Calculated properties

non-crystalline SiO₂ with 4.1 surface OH groups per square nanometer, reaction O-[C10H23Si]* + Ru(EtCp)2 → O-Ru(EtCp)* + [C10H23Si]EtCp (Ru(EtCp)2 = bis(ethylcyclopentadienyl)ruthenium) at a full inhibitor layer of (dimethylamino)dimethyl(octyl)silane (bound by SiMe2(nOct)(NMe2) + H* → SiC10H23* + C2H7N; 2.8 per nm²), less one molecule per cell,, 10 Pa gas pressure, 1.45 nm² cell by transition-state theory on rev-vdW-DF2//r2SCAN+rVV10 (remark: not checked against measurements; from a constrained structure, not a true saddle; one patch of a glass that a learned potential made; the final products' energy is unknown; the reference layer relaxed to a lower form; the slab has a lower form; with estimated vibrations) → log10 of the net turnover frequency in s⁻¹ at 150 °C, neglecting competing reactions -60.9, log10 of the net turnover frequency in s⁻¹ at 250 °C, neglecting competing reactions -49.9, log10 of the net turnover frequency in s⁻¹ at 350 °C, neglecting competing reactions -42.4
clean ruthenium (0001) surface, reaction [C4H9S]* + TiI4 → I* + [C4H9S]TiI3 at a full inhibitor layer of butanethiol (bound by BuSH → C4H9S* + ½ H2; 5.7 per nm²), less one molecule per cell,, 10 Pa gas pressure, 1.57 nm² cell by transition-state theory on rev-vdW-DF2//r2SCAN+rVV10 (remark: not checked against measurements; from a constrained structure, not a true saddle; the adsorbed precursor is ionized, so this holds only at about one per cell; the products lie above the transition state; the separated products may be too high; the top may be a constrained point on the way into the layer; with estimated vibrations) → log10 of the net turnover frequency in s⁻¹ at 250 °C, neglecting competing reactions -4.3, log10 of the net turnover frequency in s⁻¹ at 400 °C, neglecting competing reactions -3.6, log10 of the net turnover frequency in s⁻¹ at 550 °C, neglecting competing reactions -3.1
clean tungsten (110) surface, reaction HfCp(NMe2)3 → C11H22HfN3* + H* (by C-H scission; HfCp(NMe2)3 = (cyclopentadienyl)tris(dimethylamido)hafnium) at a full inhibitor layer of butanethiol (bound by BuSH → C4H9S* + ½ H2; 6.1 per nm²), 10 Pa gas pressure, 1.48 nm² cell by transition-state theory on r2SCAN+rVV10 (remark: not checked against measurements; from a constrained structure, not a true saddle; the final products' energy is unknown; with estimated vibrations) → log10 of the net turnover frequency in s⁻¹ at 150 °C, neglecting competing reactions -103.9, log10 of the net turnover frequency in s⁻¹ at 250 °C, neglecting competing reactions -85.4, log10 of the net turnover frequency in s⁻¹ at 350 °C, neglecting competing reactions -72.8
non-crystalline HfO₂ with 6.7 surface OH groups per square nanometer, reaction O-H* + Hf(NEtMe)4 → O-Hf(NEtMe)3* + HNEtMe (Hf(NEtMe)4 = tetrakis(ethylmethylamido)hafnium) at a full inhibitor layer of ethanol (bound by EtOH + OH* → C2H5O* + H2O; 5.9 per nm²), less one molecule per cell,, 10 Pa gas pressure, 1.19 nm² cell by transition-state theory on rev-vdW-DF2//r2SCAN+rVV10 (remark: not checked against measurements; crowded by its periodic images; one patch of a glass that a learned potential made; with estimated vibrations) → log10 of the net turnover frequency in s⁻¹ at 150 °C, neglecting competing reactions -27.2, log10 of the net turnover frequency in s⁻¹ at 250 °C, neglecting competing reactions -23.4, log10 of the net turnover frequency in s⁻¹ at 350 °C, neglecting competing reactions -20.8
clean TiN (100) facet, reaction Ru(tmm)(CO)3 → Ru(tmm)(CO)2* + CO* (Ru(tmm)(CO)3 = tricarbonyl(trimethylenemethane)ruthenium) at a full inhibitor layer of butylsilane (bound by SiH3(nBu) → SiC4H11* + ½ H2; 5.6 per nm²), 10 Pa gas pressure, 1.78 nm² cell by transition-state theory on rev-vdW-DF2//r2SCAN+rVV10 (remark: not checked against measurements; from a constrained structure, not a true saddle; its electronic state is in doubt; the final products' energy is unknown; with estimated vibrations) → log10 of the net turnover frequency in s⁻¹ at 150 °C, neglecting competing reactions -69.1, log10 of the net turnover frequency in s⁻¹ at 250 °C, neglecting competing reactions -56.4, log10 of the net turnover frequency in s⁻¹ at 350 °C, neglecting competing reactions -47.7
clean copper (111) surface, reaction Ru(PhEt)(Et-chd) → Ru(PhEt)* + Et-chd* (Ru(PhEt)(Et-chd) = (1-ethyl-1,4-cyclohexadiene)(ethylbenzene)ruthenium) at a full inhibitor layer of acetylacetone (enol) (bound by Hacac → C5H7O2* + ½ H2; 2.7 per nm²), less one molecule per cell,, 10 Pa gas pressure, 1.48 nm² cell by transition-state theory on r2SCAN+rVV10 (remark: not checked against measurements; a by-product's leaving isn't counted; a spectator ligand has slipped on or left its metal; from a constrained structure, not a true saddle; the inhibitors move aside, over an unknown barrier; the product can fall back, so it assumes a further step that takes 1 s; the top may be a constrained point on the way into the layer; with estimated vibrations) → log10 of the net turnover frequency in s⁻¹ at 150 °C, neglecting competing reactions -13.9, log10 of the net turnover frequency in s⁻¹ at 250 °C, neglecting competing reactions -13.6, log10 of the net turnover frequency in s⁻¹ at 350 °C, neglecting competing reactions -13.4
hexagonal-phase La₂O₃(0001) hydroxylated to 10.0 OH groups/nm², reaction MoO2Cl2 → MoO2Cl* + Cl*, 10 Pa gas pressure, 1.20 nm² cell by transition-state theory on rev-vdW-DF2//r2SCAN+rVV10 (remark: this method missed its lab check on sticking probabilities; a higher saddle may lie on the way; an unconfirmed saddle; includes a surface proton's move; other bonds change too; the product can fall back, so it assumes a further step that takes 1 s; the product is barely a minimum; the slab has a lower form; the surface has many forms, and lower ones may exist; with estimated vibrations) → log10 of the net turnover frequency in s⁻¹ at 150 °C, neglecting competing reactions -0.4, log10 of the net turnover frequency in s⁻¹ at 250 °C, neglecting competing reactions -0.3, log10 of the net turnover frequency in s⁻¹ at 350 °C, neglecting competing reactions -0.2, log10 of the net turnover frequency in s⁻¹ at 450 °C, neglecting competing reactions -0.1
wurtzite-structure (B4) CoO(0001) with 5.7 bridging OH per nm², standing in for the native oxide of cobalt, reaction O-[C6H11]* + MoCl5 → O-MoCl4* + [C6H11]Cl* at a full inhibitor layer of 3-hexyne (bound by hexyne + H* → C6H11*; 2.8 per nm²), less one molecule per cell,, 10 Pa gas pressure, 1.40 nm² cell by transition-state theory on r2SCAN+rVV10 (remark: not checked against measurements; an unconfirmed saddle; its electronic state is in doubt; other bonds change too; with estimated vibrations) → log10 of the net turnover frequency in s⁻¹ at 250 °C, neglecting competing reactions -13.2, log10 of the net turnover frequency in s⁻¹ at 400 °C, neglecting competing reactions -7.3, log10 of the net turnover frequency in s⁻¹ at 550 °C, neglecting competing reactions -3.6
Mo(110)-(2×1)-O (0.5 ML, threefold hollow sites), reaction HfCp(NMe2)3 → Hf(NMe2)3* + C5H5* (HfCp(NMe2)3 = (cyclopentadienyl)tris(dimethylamido)hafnium), 10 Pa gas pressure, 1.12 nm² cell by transition-state theory on rev-vdW-DF2//r2SCAN+rVV10 (remark: this method missed its lab check on sticking probabilities; a higher saddle may lie on the way; crowded by its periodic images; the product can fall back, so it assumes a further step that takes 1 s; the saddle may be that of another motion; with estimated vibrations) → log10 of the net turnover frequency in s⁻¹ at 150 °C, neglecting competing reactions -1.7, log10 of the net turnover frequency in s⁻¹ at 250 °C, neglecting competing reactions -2.2, log10 of the net turnover frequency in s⁻¹ at 350 °C, neglecting competing reactions -2.6, log10 of the net turnover frequency in s⁻¹ at 450 °C, neglecting competing reactions -3.7
disordered RuO2 layer on Ru(0001), with 3.8 OH per nm² (a model of ruthenium's native oxide), reaction C3H9OSi* + H* → C3H10OSi at a full inhibitor layer of (dimethylamino)trimethylsilane (bound by SiMe3(NMe2) + H* → SiC3H9* + C2H7N; 2.5 per nm²), 1.57 nm² cell by transition-state theory on rev-vdW-DF2//r2SCAN+rVV10 (remark: r2SCAN+rVV10 missed its lab check on layers' densities and losses; its electronic state is in doubt; one patch of a glass that a learned potential made; the loss may only thin the layer) → log10 of the net turnover frequency in s⁻¹ at 150 °C, neglecting competing reactions 1.5, log10 of the net turnover frequency in s⁻¹ at 250 °C, neglecting competing reactions 4.9, log10 of the net turnover frequency in s⁻¹ at 350 °C, neglecting competing reactions 7.2, log10 of the net turnover frequency in s⁻¹ at 450 °C, neglecting competing reactions 8.8
pristine C54-TiSi₂(001), reaction Hf(NMe2)4 → C8H23HfN4* + H* (by C-H scission; Hf(NMe2)4 = tetrakis(dimethylamido)hafnium) at a full inhibitor layer of trimethoxy(propyl)silane (bound by Si(nPr)(OMe)3 → SiC5H13O2* + CH3O*; 1.3 per nm²), 10 Pa gas pressure, 1.57 nm² cell by transition-state theory on rev-vdW-DF2//r2SCAN+rVV10 (remark: not checked against measurements; an unconfirmed saddle; assumes that the H is carried off; the slab has a lower form; with estimated vibrations) → log10 of the net turnover frequency in s⁻¹ at 150 °C, neglecting competing reactions -9.6, log10 of the net turnover frequency in s⁻¹ at 250 °C, neglecting competing reactions -9.2, log10 of the net turnover frequency in s⁻¹ at 350 °C, neglecting competing reactions -8.9
amorphous Al2O3 with 7.2 OH per nm², reaction O-H* + MoO2(acac)2 → O-MoO2(acac)* + Hacac (MoO2(acac)2 = bis(acetylacetonato)dioxomolybdenum) at a full inhibitor layer of acetylacetone (enol) (bound by Hacac + OH* → C5H7O2* + H2O; 3.6 per nm²), 1.11 nm² cell, gas at 10 Pa by transition-state theory on HSE06-D3(BJ)//r2SCAN+rVV10 (remark: not checked against measurements; crowded by its periodic images; one patch of a glass that a learned potential made; the slab has a lower form; with estimated vibrations) → log10 of the net turnover frequency in s⁻¹ at 150 °C, neglecting competing reactions -27.3, log10 of the net turnover frequency in s⁻¹ at 250 °C, neglecting competing reactions -22.9, log10 of the net turnover frequency in s⁻¹ at 350 °C, neglecting competing reactions -20.0
amorphous MoO3 with 4.1 OH per nm² (a model of molybdenum's native oxide), reaction MoCp2H2 → MoH(C5H5)2* + H* (MoCp2H2 = bis(cyclopentadienyl)dihydridomolybdenum), 1.46 nm² cell, gas at 10 Pa by transition-state theory on r2SCAN+rVV10 (remark: this method missed its lab check on sticking probabilities; one patch of a glass that a learned potential made; the path was followed in a higher electronic state; the product can fall back, so it assumes a further step that takes 1 s) → log10 of the net turnover frequency in s⁻¹ at 150 °C, neglecting competing reactions -14.2, log10 of the net turnover frequency in s⁻¹ at 250 °C, neglecting competing reactions -11.5, log10 of the net turnover frequency in s⁻¹ at 350 °C, neglecting competing reactions -9.7, log10 of the net turnover frequency in s⁻¹ at 450 °C, neglecting competing reactions -9.5
bare NiSi(010), in the setting Pnma, whose b is the shortest axis, reaction Ru(dmbd)(CO)3 → Ru(dmbd)(CO)2* + CO* (Ru(dmbd)(CO)3 = tricarbonyl(2,3-dimethylbutadiene)ruthenium), 1.13 nm² cell, gas at 10 Pa by transition-state theory on r2SCAN+rVV10 (remark: this method missed its lab check on sticking probabilities; a lower, reacted state exists; includes a rearrangement of the surface; the product can fall back, so it assumes a further step that takes 1 s; the slab has a lower form) → log10 of the net turnover frequency in s⁻¹ at 150 °C, neglecting competing reactions 4.1, log10 of the net turnover frequency in s⁻¹ at 250 °C, neglecting competing reactions 4.0, log10 of the net turnover frequency in s⁻¹ at 350 °C, neglecting competing reactions 3.7, log10 of the net turnover frequency in s⁻¹ at 450 °C, neglecting competing reactions 1.5